## NiAs-type cobalt monoantimonide (space group P6_3/mmc, no. 194)
r2SCAN meta-GGA results
Co–Co nearest-neighbor distance: 2.58 angstrom
dNN(Co–Sb): 2.58 angstrom

## monoclinic FeGa2Cl8 (iron gallium chloride) (space group C2/c, no. 15)
r2SCAN+U+rVV10 results
dNN(Ga–Cl): 2.13 angstrom
dNN(Fe–Cl): 2.50 angstrom

## monoclinic intermetallic BaIrIn (space group C2/m, no. 12)
r2SCAN meta-GGA results
Ir–Ir nearest-neighbor distance: 2.55 angstrom
dNN(Ir–In): 2.74 angstrom
dNN(Ba–Ir): 2.98 angstrom

## monoclinic RbNa3Ga4Se6 (rubidium sodium gallium selenide) (space group C2/m, no. 12)
r2SCAN+rVV10 results
Ga–Ga nearest-neighbor distance: 2.40 angstrom
dNN(Ga–Se): 2.44 angstrom
dNN(Na–Se): 3.01 angstrom
dNN(Rb–Se): 3.21 angstrom

## monoclinic Y4Rh4Ge3 (yttrium rhodium germanide) (space group C2/c, no. 15)
r2SCAN meta-GGA results
dNN(Rh–Ge): 2.45 angstrom
dNN(Y–Rh): 2.86 angstrom

## orthorhombic La2CuMnSe5 (lanthanum copper manganese selenide) (space group Cmc2_1, no. 36)
r2SCAN meta-GGA results
dNN(Cu–Se): 2.39 angstrom
dNN(Mn–Se): 2.59 angstrom
dNN(La–Se): 3.04 angstrom

## monoclinic intermetallic WNi5Rh6 (space group C2/m, no. 12)
r2SCAN meta-GGA results
dNN(Ni–Rh): 2.59 angstrom
dNN(W–Rh): 2.60 angstrom

## hexagonal Hf3Ti3NiSb2 (hafnium titanium nickel antimonide) (space group P-62m, no. 189)
r2SCAN meta-GGA results
dNN(Hf–Ni): 2.54 angstrom
dNN(Ti–Sb): 2.90 angstrom

## triclinic Fr2PS5 (space group P-1, no. 2)
r2SCAN+rVV10 results
dNN(P–S): 2.00 angstrom
S–S nearest-neighbor distance: 2.01 angstrom
dNN(Fr–S): 3.56 angstrom

## Sc4Al3Ge (space group Pmm2)
r2SCAN meta-GGA results
dNN(Al–Ge): 2.55 angstrom
Al–Al nearest-neighbor distance: 2.57 angstrom
dNN(Sc–Ge): 2.85 angstrom
dNN(Sc–Al): 2.89 angstrom

## monoclinic KMn(CN)3 (space group P2_1/c, no. 14)
r2SCAN meta-GGA results
dNN(C–N): 1.17 angstrom
dNN(Mn–C): 1.92 angstrom
dNN(Mn–N): 2.17 angstrom
dNN(K–N): 2.89 angstrom

## monoclinic intermetallic BaSr8Ca2 (space group C2/m, no. 12)
r2SCAN meta-GGA results
dNN(Sr–Ca): 3.86 angstrom
Sr–Sr nearest-neighbor distance: 3.91 angstrom
dNN(Ba–Sr): 4.28 angstrom

## tetragonal SrPdAuGe2 (strontium palladium gold germanide) (space group I-4m2, no. 119)
r2SCAN meta-GGA results
Ge–Ge nearest-neighbor distance: 2.56 angstrom
dNN(Au–Ge): 2.58 angstrom
dNN(Pd–Ge): 2.58 angstrom
dNN(Sr–Pd): 3.41 angstrom

## K3CdCr2Cl9 (space group P-3m1)
r2SCAN+U+rVV10 results
dNN(Cr–Cl): 2.46 angstrom
dNN(Cd–Cl): 2.58 angstrom
dNN(K–Cl): 3.51 angstrom

## monoclinic La3Ce2UN6 (lanthanum cerium uranium nitride) (space group C2/m, no. 12)
r2SCAN meta-GGA results
dNN(U–N): 2.30 angstrom
dNN(Ce–N): 2.52 angstrom
dNN(La–N): 2.63 angstrom

## ScPd2Sb (space group Fm-3m)
r2SCAN meta-GGA results
dNN(Pd–Sb): 2.84 angstrom
dNN(Sc–Pd): 2.84 angstrom